DFT results

We ran r2SCAN+rVV10 on the reaction Hf(CH3COO)4* → Hf vacancy + Hf(CH3COO)4(g) at a top Hf atom (originally bonded to 6 F; already out on the surface, 6.3 Å from its lattice site) on fluorinated (-111) facet of m-HfO2 carrying 18.3 F per square nanometre (in a rebuilt form of the surface, 1.31 nm² cell) (remark: not checked against measurements; crowded by its periodic images; includes a rearrangement of the surface; the surface has many rebuilt forms, and lower ones may exist; the surface is metastable, as it has a lower form) and found that its etch product desorption energy is 4.49 eV.
When the reaction Zn(HCOO)* + F* → ZnF(HCOO)(g) at the added Zn atom (originally bonded to 5 F) on ZnF2(110) plus one ZnF2 unit (1.65 nm² cell) is calculated with RPBE//r2SCAN+rVV10 (remark: not checked against measurements), the etch product desorption energy is 0.97 eV.
We ran HSE06-D3(BJ)//r2SCAN+rVV10 on the reaction GaBr* + 2 F* → Ga vacancy + GaF2Br(g) at a top Ga atom (originally bonded to 6 F) on GaF3 (01-12) facet at its site of sixfold coordination (2.01 nm² cell) (remark: not checked against measurements) and found that its etch product desorption energy is 3.93 eV.
We ran rev-vdW-DF2//r2SCAN+rVV10 on the reaction Zr(Me2amd)2* + 2 F* → Zr vacancy + ZrF2(Me2amd)2(g) (Me2amd = N,N'-dimethylacetamidinate) at a top Zr atom (originally bonded to 6 F) on (-111) surface of β-ZrF4 (1.80 nm² cell) (remark: not checked against measurements) and found that its etch product desorption energy is 1.90 eV.